Calculated properties

When a (110)-oriented surface of InLiK2As2 (space group No. 64) (4.9 Å slab) is calculated with DFT-PBEsol, the surface energy is 0.5 J/m².
When lanthanum substituting for calcium (LaCa) in Ni3NbCa2As4 (space group No. 21) (site fraction 1/6) is calculated with hybrid DFT (HSE06), the substitution energy is -0.9 eV.
When palladium substituting for niobium (PdNb) in A15 IrNb3 (site fraction 1/24) is calculated with PET-MAD-S 1.6 (machine-learned potential), the substitution energy is 0.2 eV.
When tellurium substituting for iodine (TeI) in tetragonal H4NI (site fraction 1/8) is calculated with optB86b-vdW, the calculated widest gap near the Fermi level is 2.590 eV and the calculated gap between filled and empty levels is 0.033 eV.
When a (001)-oriented surface of Au2Ba3Ge4 (space group No. 12) (9.0 Å slab) is calculated with r²SCAN+SOC (remark: doubtful: it includes the strain energy of another functional's geometry), the surface energy is 0.7 J/m².
We ran DFT (r2SCAN) on indium substituting for lead (InPb) in a sheet of ZnPbSeTe (site fraction 1/9) and found that its lattice constant a is 4.260 Å, its height between the outermost atoms is 5.057 Å, its mean distance from the doped site to its 4 nearest neighbours is 2.689 Å and its change in area per atom is -0.306 %.
When the (10-11) surface of Mg2Sc2Ag3 (space group R-3m) (8.1 Å film) is calculated with BLYP, the density of states within about 0.2 eV of the Fermi level is 0.858 states/eV per atom.
When a neutral missing yttrium atom (VY) (site 2 of 3) in ZrY5Sb6 (space group No. 12) (36-atom supercell) is calculated with DFT (r2SCAN), the mean outward shift of the defect site's first shell of neighbours is -0.021 Å and the largest shift of a host atom is 0.056 Å.
When Pb3SrS4 (space group No. 65) is calculated with SOGGA, the calculated widest gap near the Fermi level is 0.673 eV and the calculated gap between filled and empty levels is 0.673 eV.
When Nb substituting for Zr in Zr3O (space group P6322) (1 in 18) is calculated with r²SCAN-L (remark: doubtful: it includes the strain energy of another functional's geometry), the substitution energy is 0.7 eV.
When a neutral missing oxygen atom (VO) (next to 2 Ru) in WRuO5 (space group No. 51) (28-atom simulation cell, with respect to the elemental phases) is calculated with revTPSS (remark: doubtful: it includes the strain energy of another functional's geometry), the formation energy is 3.4 eV.
We ran DFT-PBEsol on WSi2O6 (space group No. 15) and found that its density of states within about 0.4 eV of the Fermi level is 0.103 states/eV per atom.
When a (10-11)-oriented surface of Y3Ca (space group No. 194) (8.5 Å slab) is calculated with MGGAC, the density of states within about 0.2 eV of the Fermi level is 1.865 states/eV per atom.
When InPd3 (space group No. 221) is calculated with DFT (r2SCAN), the lattice constant a is 4.005 Å, the density is 11.22 g/cm³, the mean distance to the nearest neighbour is 2.832 Å and the mean distance from Pd to its 12 nearest neighbours is 2.832 Å.
We ran DFT (LDA) on Ni2SrSi2 (space group No. 139) and found that its calculated band gap is 0.0 eV.
We ran DFT-PBEsol on silicon substituting for phosphorus (SiP) (site 1 of 8) in Al3Ga5P8 (space group No. 6) (site fraction 1/16) (remark: doubtful) and found that its net spin moment of the cell is 0.490 μB and its largest spin moment on one atom is 0.094 μB.
When SiS2 (space group P21/c) is calculated with rVV10, the bulk modulus is 20 GPa.
When selenium substituting for antimony (SeSb) (site 1 of 2) in GaIn3Sb4 (space group No. 5) (site fraction 1/12) is calculated with PET-OMat-S (machine-learned potential), the substitution energy is -0.4 eV.
When platinum substituting for niobium (PtNb) in ferroelectric NbLiO3 (site fraction 1/8) is calculated with DFT (LDA) (remark: doubtful: it includes the strain energy of another functional's geometry), the substitution energy is 9.2 eV.
When a (001)-oriented surface of SnPdLa (space group No. 62) (7.9 Å slab) is calculated with DFT (r2SCAN), the density of states within about 0.2 eV of the Fermi level is 0.646 states/eV per atom.
We ran rVV10 on CuUSb2 (space group No. 129) and found that its density of states within about 0.2 eV of the Fermi level is 1.299 states/eV per atom, its spin polarisation near the Fermi level is 78.18 % and its largest spin moment on one atom is 2.144 μB.
When GaPt2Mg (space group No. 139) is calculated with optB88-vdW, the density of states within about 0.4 eV of the Fermi level is 0.261 states/eV per atom.
We ran r²SCAN+SOC on Nb3Si2 (space group No. 127) (remark: doubtful: it includes the strain energy of another functional's geometry) and found that its formation energy is -0.7 eV per atom.
When Co substituting for Cr in ScMoCr4 (space group F-43m) (6.25% Co) is calculated with rMS-RPBEl, the density of states within about 0.4 eV of the Fermi level is 0.887 states/eV per atom.